First-principles data

formula  space group  system  method  remark  conduction band minimum below the vacuum level [eV]
orthorhombic BiVO3 (100) surface  Pnma, #62  5.6 Å film  DFT (r2SCAN)  -  3.58
PbBrI  Pnma  (010) surface, 11.2 Å film  DFT (r2SCAN)  -  3.79
KTaO3  R-3  (11-20) surface, 10.9 Å film  DFT (r2SCAN)  -  1.84
InScS3  -  sheet  DFT (PBEsol)  -  4.67
hexagonal BiCuBa (11-20) surface  P-6m2, #187  6.9 Å film  DFT (r2SCAN)  -  3.11
rhombohedral ordered Mg0.5Cd0.5Se (11-20) surface  R-3m, #166  3.9 Å film  DFT (LDA)  -  4.40
ordered MoTeSe0.5S0.5  -  sheet  WC  doubtful  3.83
tetragonal ordered In0.2Al0.8P (100) surface  I-4, #82  4.4 Å film  rMS-RPBEl  -  4.56
MgBeZnTe3  P3m1  (11-20) surface, 8.5 Å film  DFT (PBEsol)  -  3.31
Ba2MgSeO6  Fm-3m  (110) surface, 11.2 Å film  DFT (r2SCAN)  -  4.22
indium phosphide  -  (110) film, about 10 Å thick, with Sb for the outermost P  DFT (PBEsol)  -  4.01
Pb5S3Se2  I4/mmm  (110) surface, 12.0 Å film  hybrid DFT (HSE06)  -  2.94
monoclinic WYN3 (001) surface  C2/c, #15  11.6 Å film  hybrid DFT (HSE06)  -  3.60
monoclinic MnMgF4 (001) surface  C2/c, #15  5.5 Å film  DFT (r2SCAN)  -  2.48
monoclinic ZnCd2Te3 (010) surface  Cc, #9  6.7 Å film  r²SCAN+D3(BJ)-ATM  -  3.55
hexagonal AuSrP (11-20) surface  P63/mmc, #194  6.5 Å film  LAK  -  3.70
orthorhombic ordered Cd0.2Zn0.8Se0.2Te0.8 (100) surface  Imm2, #44  4.3 Å film  DFT (r2SCAN)  -  2.98
rhombohedral tellurium trioxide (10-10) surface  R-3c, #167  4.3 Å film  r²SCAN+D4  doubtful: the cells may differ in a second way, such as a distortion that only some of them made, so their differences needn't come from the stated change  7.18
monoclinic Ga3In3S2Te4  Cm, #8  sheet, 1 layer  DFT (LDA)  -  4.14
orthorhombic scandium(III) telluride (010) surface  Immm, #71  8.7 Å film  BEEF-vdW  -  4.54
monoclinic La3NPBi (110) surface  P21/m, #11  7.7 Å film  DFT (r2SCAN)  -  2.85
KP  P212121  (100) surface, 9.0 Å film  hybrid DFT (HSE06)  -  2.30
scheelite thulium vanadate (001) surface  -  5.5 Å film  DFT (PBEsol)  -  6.89
orthorhombic perovskite yttrium indium oxide (001) surface  -  8.2 Å film  r²SCAN+D3(BJ)  -  3.60